Simulation summary

Within ωB97X-D3(BJ), gaseous Si(OH)(OEt)3⁺ (doublet, cation of: triethoxy(hydroxy)silane) is found to have a lowest Hirshfeld spin population on one ethoxo ligand of 0.00 and a highest Hirshfeld spin population on one ethoxo ligand of 0.91.

gaseous SiH(OEt)3⁺ (doublet, cation of: triethoxysilane) was studied in ωB97X-D3(BJ), where its lowest Hirshfeld spin population on one ethoxo ligand equals 0.01 and its highest Hirshfeld spin population on one ethoxo ligand equals 0.91.